Relaxed structures from a DFT study of an O vacancy near the interface of SiO2 on relaxed Si0.25Ge0.75(001)

They can include metastable forms and reference structures, such as a clean host or a free molecule. Learned potentials proposed many of the starting structures, and made any amorphous part.

A periodic cell (Ge140H8O143Si132), relaxed in HSE06:
423
Lattice="11.2212 11.2212 0 -11.2212 11.2212 0 0.0683 0.5976 30.4881" pbc="T T T"
O -0.642 5.572 0.106
O -0.628 16.757 0.1
O -0.088 0.304 0.362
O 3.59 11.106 0.439
O -0.069 11.536 0.355
Ge 1.676 7.419 0.486
O -5.837 9.281 0.469
O 5.381 9.281 0.464
O -7.633 11.101 0.465
Ge -4.542 12.384 0.495
Ge 6.678 12.377 0.483
Ge 1.673 18.629 0.483
Si 4.798 4.82 0.712
Si -4.529 6.368 0.737
Si 4.806 16.027 0.726
Si -4.533 17.595 0.743
Si 0.975 1.472 0.789
Si -1.121 10.371 0.822
Si 10.084 10.361 0.832
Si 0.98 12.708 0.806
Si -1.571 4.497 0.891
Si -1.576 15.707 0.895
Si -5.329 8.358 1.727
Si 5.889 8.365 1.727
Si -8.461 11.595 1.82
Si 2.773 11.594 1.806
Ge 2.91 5.81 1.871
Ge 5.682 14.141 1.928
Ge -5.549 14.151 1.919
Ge 2.911 17.025 1.87
Ge 0.108 8.641 1.962
Ge -2.869 11.406 2.024
Ge 8.343 11.408 2.029
Ge 0.105 19.855 1.96
Ge -0.151 3.035 2.093
Ge -0.16 14.252 2.115
Ge -2.893 5.748 2.327
Ge -2.892 16.971 2.326
Ge 1.464 4.402 3.331
Ge -6.927 7.264 3.28
Ge 4.293 7.269 3.282
Ge -4.155 9.815 3.32
Ge 7.061 9.817 3.326
Ge -9.636 10.022 3.312
Ge 1.592 10.027 3.31
Ge -7.052 12.834 3.324
Ge 4.173 12.827 3.326
Ge 1.464 15.622 3.337
Ge -1.356 7.278 3.425
Ge -1.356 18.497 3.429
Ge -1.509 1.607 3.504
Ge -1.514 12.82 3.517
Ge -4.201 15.41 3.577
Ge 7.025 15.407 3.582
Ge 0.043 0.144 4.736
Si -8.303 8.625 4.75
Ge -5.625 11.312 4.676
Ge 5.597 11.312 4.687
Ge 0.047 11.364 4.741
Si 2.834 3.012 4.763
Ge -5.643 5.753 4.78
Ge 0.039 5.787 4.774
Ge 5.578 5.755 4.778
Si -2.737 8.614 4.836
Si 2.917 8.628 4.752
Si 8.484 8.615 4.837
Si 2.837 14.229 4.766
Ge 0.039 17.008 4.779
Si -2.773 2.943 4.991
Si -2.782 14.164 4.99
Ge 1.441 1.598 6.133
Ge -4.154 7.168 6.147
Ge 1.477 7.227 6.127
Si -6.982 9.981 6.147
Ge 1.442 12.819 6.138
Ge -4.155 18.39 6.148
Ge 1.479 18.45 6.128
Si -1.352 4.387 6.2
Si 4.185 4.375 6.166
Si -1.353 9.988 6.167
Si 4.238 9.98 6.155
Si 9.868 9.991 6.167
Ge -4.223 12.71 6.189
Ge 7.003 12.714 6.194
Si -1.356 15.606 6.2
Si 4.188 15.595 6.17
Ge -5.582 8.604 7.539
Ge 5.639 8.602 7.543
Ge -8.364 11.384 7.545
Ge 0.038 2.992 7.571
Ge -2.752 5.769 7.582
Ge 2.831 5.778 7.565
Ge 0.032 8.603 7.567
Ge -2.747 11.35 7.58
Ge 2.856 11.383 7.553
Ge 8.478 11.352 7.584
Ge -5.627 14.193 7.551
Ge 0.035 14.213 7.573
Ge 5.599 14.198 7.561
Ge -2.754 16.989 7.582
Ge 2.834 17.001 7.567
Ge 0.035 19.829 7.565
Ge -1.371 1.59 8.996
Ge 1.45 4.365 9.007
Ge -6.991 7.212 8.978
Ge -1.387 7.207 9.012
Ge 4.227 7.207 8.976
Ge -9.755 9.984 9.004
Ge -4.159 9.959 8.998
Ge 1.461 9.979 9.006
Ge 7.067 9.959 8.999
Ge -7.013 12.813 9.012
Ge -1.378 12.808 8.993
Ge 4.209 12.816 9.017
Ge -4.164 15.559 8.987
Ge 1.447 15.592 9.006
Ge 7.064 15.568 8.997
Ge -1.386 18.431 9.007
Si -2.736 2.981 10.397
Ge 0.006 5.751 10.406
Si -8.353 8.599 10.402
Si -2.787 8.598 10.406
Si 2.863 8.591 10.4
Ge -5.572 11.392 10.403
Ge 0.03 11.389 10.416
Ge 5.655 11.392 10.403
Si -8.37 14.224 10.412
Si -2.747 14.198 10.392
Si 2.846 14.229 10.412
Ge -5.604 16.986 10.377
Ge 0.003 16.978 10.406
Ge 5.622 17.001 10.386
Si -2.779 19.82 10.406
Ge 0.042 22.616 10.418
Si -1.41 9.975 11.739
Si 4.248 9.976 11.748
Si -1.399 21.202 11.739
Si -1.381 4.342 11.789
Ge -4.193 7.21 11.797
Ge 1.461 7.161 11.767
Si -6.971 9.982 11.762
Ge -9.748 12.844 11.819
Ge -4.134 12.83 11.798
Ge 1.458 12.846 11.808
Ge 7.096 12.833 11.796
Si -7 15.601 11.769
Si -1.395 15.565 11.776
Si 4.222 15.609 11.764
Ge -4.191 18.413 11.772
Ge 1.461 18.394 11.762
Ge -2.79 5.736 13.148
Ge -0.034 8.559 13.087
Ge 2.917 11.397 13.145
Ge -2.796 16.956 13.146
Ge -0.02 19.796 13.095
Ge 0.043 3.028 13.245
Ge 2.838 5.723 13.218
Ge -5.632 8.618 13.229
Ge 5.59 8.589 13.191
Ge -8.293 11.399 13.173
Ge -2.732 11.371 13.191
Ge 8.508 11.383 13.188
Ge 0.012 14.246 13.231
Ge -5.56 14.291 13.169
Ge 5.662 14.293 13.159
Ge 2.837 16.955 13.206
Ge 1.401 9.974 14.413
Ge 1.412 21.198 14.449
Ge -1.38 7.105 14.549
Ge -1.378 18.334 14.532
Ge 4.137 7.212 14.642
Ge 7.099 9.938 14.566
Ge -4.128 9.969 14.632
Ge -6.86 12.844 14.603
Ge -1.39 12.829 14.646
Ge 4.348 12.839 14.571
Ge 4.125 18.441 14.649
Ge 9.865 12.833 14.652
Ge 1.461 15.578 14.719
Ge -4.222 15.7 14.688
Ge 7.002 15.696 14.68
Ge 1.48 4.355 14.765
Si -2.709 8.531 15.94
Si 2.658 8.619 15.924
Ge 0.098 11.36 15.943
Si -2.694 19.774 15.913
Ge 5.77 11.381 15.987
Si 2.9 14.107 16.035
Si -2.804 14.255 15.998
Si 8.435 14.258 15.982
Si 2.66 19.837 15.968
Ge 0.13 22.603 15.986
Ge 0.017 5.835 16.137
Ge -5.441 11.442 16.076
Si -8.274 14.115 16.091
Ge 0.021 17.059 16.104
Ge 5.559 17.16 16.136
Ge 5.573 5.95 16.151
Ge 3.779 10.395 17.022
Si -0.908 9.53 17.095
Ge -7.421 10.391 17.059
Si 2.057 12.103 17.115
Si -0.9 20.762 17.103
Si -9.116 12.115 17.168
Si 0.822 7.857 17.253
Si 7.228 12.792 17.331
Si 0.797 19.055 17.273
Si -4.168 7.393 17.427
Si 7.084 7.416 17.401
Ge -1.289 15.435 17.439
Si 4.274 15.526 17.377
Si -6.905 15.551 17.447
Ge -1.314 4.221 17.485
Si -4.011 12.887 17.466
H -0.273 14.39 17.921
H -0.3 3.175 17.97
O -2.787 12.192 18.343
O 8.434 12.162 18.284
O -3.427 17.537 18.35
O -3.514 6.255 18.376
O 6.507 8.574 18.426
O 3.272 5.086 18.512
O -4.718 8.557 18.462
H -7.23 10.049 18.533
H 3.974 10.039 18.493
Si 5.556 13.898 18.526
O 3.3 16.286 18.5
O -1.335 9.974 18.624
O -1.339 21.185 18.637
O -9.241 12.059 18.828
O 1.872 12.055 18.774
Si -5.585 14.081 18.783
O 0.998 7.741 18.905
O 4.378 12.829 18.938
O 0.89 18.879 18.923
Si -2.357 5.508 19.213
O -6.765 13 19.226
Si -2.38 16.638 19.18
Si -2.199 11.103 19.385
Si 9.008 11.108 19.369
O 0.84 5.248 19.598
O -1.316 6.642 19.744
Si 2.96 12.8 19.714
O 0.899 16.395 19.655
Si 2.326 4.66 19.757
Si -8.262 12.886 19.816
Si 2.4 15.837 19.769
O 2.221 3.083 19.897
Si 0.283 6.73 19.947
Si 6.666 9.181 19.919
O 2.334 14.258 19.902
O 6.212 14.401 19.917
O -1.333 17.651 19.907
Si -4.558 9.175 19.951
O -3.503 10.39 20.035
O 7.699 10.411 20.016
Si 0.269 17.845 20.003
O -3.241 15.817 20.292
O -3.067 4.822 20.506
O -6 9.716 20.483
O 5.223 9.7 20.465
O -1.223 11.821 20.476
O 9.963 11.84 20.474
Si -4.734 15.275 20.677
O 7.176 8.025 20.948
O -5.749 16.52 20.945
O -4.079 8.028 21.004
Si 6.71 15.485 20.983
O 5.592 16.648 21.049
O 2.88 5.2 21.163
O 4.032 7.503 21.221
O 3.246 12.175 21.158
O 2.992 16.375 21.157
O 3.994 18.747 21.25
O -8.086 12.29 21.29
O 0.616 7.144 21.464
O 0.649 18.33 21.49
Si 4.193 5.962 21.665
Si -6.798 9.01 21.714
Si 4.457 8.981 21.705
Si 4.236 17.216 21.698
Si -0.603 11.437 21.93
Si 10.529 11.456 21.953
O 1.005 11.416 22.132
O -4.634 14.423 22.055
O -8.102 9.836 22.157
O 3.166 9.8 22.195
O -1.121 9.933 22.171
O -10.31 11.406 22.202
O -1.228 21.176 22.175
Si -8.706 11.324 22.409
Si 2.604 11.316 22.352
O 6.855 14.715 22.381
Si -4.296 8.024 22.611
Si 6.954 7.962 22.551
O -5.696 8.81 22.91
O 5.578 8.777 22.881
Si 0.458 6.86 23.04
O -1.198 12.443 23.032
O 9.892 12.461 23.039
O -4.348 17.648 23.021
Si 0.484 18.098 23.074
O -4.319 6.512 23.162
O 4.199 5.841 23.277
O 4.228 17.073 23.306
O -0.239 5.439 23.352
O 8.166 8.575 23.373
O -3.096 8.741 23.365
O -0.277 16.708 23.376
Si -1.557 9.132 23.489
Si -1.567 20.341 23.5
Si -4.728 14.135 23.646
O -0.53 7.933 23.703
O -0.434 19.24 23.724
O 1.882 6.947 23.776
O 3.118 11.849 23.79
O 1.907 18.151 23.816
O -8.203 11.773 23.88
Si 6.562 14.277 23.9
O -6.049 13.275 23.96
O 5.194 13.444 24.045
O -3.499 13.19 24.079
Si -1.907 13.151 24.288
O -1.335 3.427 24.424
O 7.715 13.25 24.358
Si 9.321 13.163 24.373
O -1.37 14.643 24.373
Si 3.17 6.272 24.454
O -4.723 15.531 24.487
Si -4.136 17.047 24.51
Si 3.209 17.497 24.488
Si -1.094 4.982 24.645
Si -1.149 16.195 24.634
Si -4.064 5.925 24.652
O -2.469 5.805 24.832
O -1.512 10.032 24.787
O 6.532 15.652 24.772
O -2.552 16.972 24.798
O -1.606 21.259 24.791
Si -7.149 12.521 24.86
Si 4.098 12.58 24.856
O 2.804 4.958 25.3
O 2.841 16.185 25.333
O 3.846 7.362 25.43
O 3.912 18.585 25.448
O 6.404 6.856 25.575
O -4.71 6.982 25.708
O -1.557 12.413 25.688
O 9.772 12.399 25.726
O -7.971 13.635 25.676
O 3.205 13.619 25.701
O 4.785 11.555 25.922
O -0.247 5.197 25.996
Si -1.033 10.92 25.998
Si 10.187 10.869 26.008
O -6.462 11.528 25.953
O -0.311 16.4 25.991
O 0.584 10.871 26.106
O 0.58 21.958 26.111
Si 3.245 3.851 26.379
Si 5.147 7.547 26.371
Si -6.05 7.564 26.443
Si 3.242 15.06 26.407
O 5.205 9.119 26.791
O -6.025 9.122 26.893
O -6.551 15.421 27.048
O 4.673 15.359 27.089
Si -6.731 10.55 27.227
Si 4.508 10.546 27.174
O 2.895 10.434 27.312
O -1.65 10.292 27.355
O 9.552 10.261 27.366
O -8.34 10.416 27.368
Si -9.822 11.007 27.486
Si 1.424 11.047 27.481
O 2.209 3.812 27.592
Si -0.482 5.091 27.581
O 2.195 15.066 27.61
Si -0.506 16.307 27.581
O 5.02 6.71 27.75
O -9.914 12.585 27.769
O 1.358 12.607 27.847
O 4.995 17.89 27.778
O -1.983 5.585 27.952
O -2.001 16.805 27.963
O -0.265 3.562 28.109
O -0.273 14.783 28.119
Si -5.98 16.39 28.202
Si 5.248 16.351 28.22
O 0.593 6.089 28.279
O -4.423 15.977 28.344
O 6.814 15.97 28.339
O 0.573 17.318 28.254
Si 1.179 2.852 28.353
Si 1.183 14.104 28.389
O 0.645 10.222 28.637
O 5.028 11.097 28.63
Si -0.912 9.748 28.684
O -6.203 11.137 28.66
Si -0.937 20.958 28.705
O 0.617 21.447 28.669
O -0.867 8.152 28.858
O -0.885 19.364 28.887
Si -3.141 5.43 29.065
Si -3.156 16.651 29.075
Si 0.187 7.081 29.497
Si 0.181 18.288 29.495
O -6.703 16.216 29.637
O -3.687 6.823 29.739
H -3.794 13.533 29.733
H 7.44 13.538 29.735
O 4.537 16.169 29.66
O -3.694 18.048 29.744
O 1.552 2.811 29.916
O -1.703 10.385 29.931
O 9.487 10.378 29.946
O 1.544 14.097 29.955
O -2.539 4.479 30.25
Si -6.12 11.318 30.294
Si 5.101 11.307 30.264
O -2.557 15.697 30.26
H 2.751 9.033 30.435
H 2.745 20.244 30.428
